| Crystal | Symmetry | Case | Functional | Result |
|---|---|---|---|---|
| NiCu5 | Amm2 | (010) surface, 6.3 Å film | DFT-HSE06 | computed energy band gap 0.00 eV |
| MnCoB$_2$ | Pmc2$_1$, no. 26 | chromium at the manganese position, 12.5% Cr | DFT-PBEsol | density of states within about 0.4 eV of the Fermi energy 0.786 states/eV per atom; spin polarization P close to the Fermi level -17.74 %; total magnetization of the cell 12.97 μ_B; largest local magnetic moment (spin contribution) 1.557 μ_B |
| ScIrO$_4$ | P2$_1$/c, no. 14 | - | r²SCAN+rVV10 | volume 11.0 Å³ per atom |
| CaAuBi | R$\bar{3}$m, no. 166 | - | rSCAN | density of states within about 0.4 eV of the Fermi energy 0.168 states/eV per atom |